Simulation summary

1. tetragonal CaRhGa<sub>3</sub> (space group I4mm), neutral gallium vacancy (8-fold site), relative to the pure elements, supercell of 25 atoms: PBEsol ΔE<sub>f</sub> 1.53 eV
2. monoclinic In<sub>2</sub>Al<sub>2</sub>PSb<sub>3</sub> (010) (space group Cm), 4.4 Å thick layer: PET-MAD-S 1.6 (machine-learned potential) γ<sub>surf</sub> 0.48 J m-2
3. orthorhombic CrB (space group Cmcm): OFR2 electronic density of states near the Fermi level (within about 0.2 eV) 0.641 states/eV per atom, mean carrier speed at the Fermi energy 3.446 10⁵ m/s
4. orthorhombic SrO<sub>2</sub> (100) (space group Immm), 10.5 Å thick layer: PBEsol VBM depth below vacuum 3.20 eV